Compound; System; Method; Remark; Energy relative to the wurtzite film [meV per formula unit]
GaN with dual cation substitution by Zn (8.33%) and Ti (8.33%) in the layered-hexagonal (h-BN-type) phase, layers held planar; epitaxial constraint: wurtzite-phase (0001), biaxial strain 0%, single quasirandom configuration, Ga40Zn4Ti4N48; HSE06 on r2SCAN+rVV10 geometries; not checked against measurements; 471.7